Formula  Space group  System  Functional  Remark  Formation energy [eV]
Pb6SnSe4Te3  Cm  neutral Te on the Se site (site 2 of 4), vs. pure elements, 42 atoms/cell  DFT (LDA)  doubtful: it includes the strain energy of another functional's geometry  0.31
Bi3InSb2Te9  -  neutral Te vacancy defect (site 2 of 9) in a sheet, vs. pure elements, 30 atoms/cell  r2SCAN+rVV10  doubtful: it includes the strain energy of another functional's geometry  1.69
Sc3TiN4 (scandium titanium nitride)  Cmmm  neutral Sc vacancy defect (site 1 of 2), vs. pure elements, 32 atoms/cell  DFT (LDA)  doubtful: it includes the strain energy of another functional's geometry  5.79
Hf3TaC2N2  Cmmm  neutral Hf vacancy defect (next to 2 C and 4 N), vs. pure elements, 32 atoms/cell  DFT-r2SCAN  -  3.06
CuBiSeTe  -  neutral Se on the Te site in a sheet, vs. pure elements, 32 atoms/cell  PBEsol+D3  doubtful: it includes the strain energy of another functional's geometry  -0.25
TiMo3Te8 (titanium molybdenum telluride)  Pmm2  neutral Mo vacancy defect (site 3 of 3), vs. pure elements, 24 atoms/cell  DFT-HSE06  doubtful: it includes the strain energy of another functional's geometry  2.27
TiCuAl intermetallic  P-6m2  neutral Al on the Cu site, vs. pure elements, 36 atoms/cell  DFT-HSE06  doubtful: it includes the strain energy of another functional's geometry  -0.60
Mg14AgIn  P4/mmm  neutral Mg vacancy (site 3 of 5), 32-atom cell, from the pure elements  PET-OMAD-S (machine-learned potential)  -  0.57